DFT results

According to r2SCAN meta-GGA, In4AlSb5 (I-4) has a heat of formation of -0.25 eV per atom.
According to DFT-LDA, Ba<sub>4</sub>Se<sub>3</sub>Te (Pmmm) has a heat of formation of -2.01 eV per atom.
At the PET-MAD-S 1.6 (machine-learned potential) level, KClF<sub>2</sub> (R-3m) shows a heat of formation of -1.81 eV per atom.
At the r2SCAN+SOC level, ScMgAu<sub>2</sub> (P4/mmm) shows a heat of formation of -0.78 eV per atom.
According to AM05, HfPt<sub>2</sub> (Cmcm) has a heat of formation of -1.03 eV per atom.
According to DFT (PBEsol), CaScSe<sub>2</sub> (R-3m) has a heat of formation of -1.84 eV per atom.
According to DFT (PBEsol), K2MgSnSe4 (I-4) has a heat of formation of -0.95 eV per atom.
According to MS0, ScIr2RhB2 (Cmmm) (remark: doubtful: it includes the strain energy of another functional's geometry) has a heat of formation of -0.63 eV per atom.
According to HSE06 hybrid DFT, A15 Zr<sub>3</sub>Sn (Pm-3n) has a heat of formation of -0.38 eV per atom.
According to MS1, HfCuGaAl (Pmmm) (remark: doubtful: it includes the strain energy of another functional's geometry) has a heat of formation of -0.42 eV per atom.
According to r2SCAN meta-GGA, Sc<sub>4</sub>SbGaN<sub>2</sub> (P-6m2) has a heat of formation of -1.39 eV per atom.
At the r2SCAN meta-GGA level, AgRh<sub>2</sub>Si (P4/mmm) shows a heat of formation of -0.48 eV per atom.
At the rSCAN level, ZrHfN2 (Pmmn) (remark: doubtful: it includes the strain energy of another functional's geometry) shows a heat of formation of -2.02 eV per atom.
According to r2SCAN meta-GGA, YCoIrGe<sub>2</sub> (I-4m2) has a heat of formation of -0.69 eV per atom.
According to DFT (PBEsol), NbCoSi2 (P4/nmm) has a heat of formation of -0.63 eV per atom.
At the DFT (PBEsol) level, Na2AsF5 (I4mm) shows a heat of formation of -2.34 eV per atom.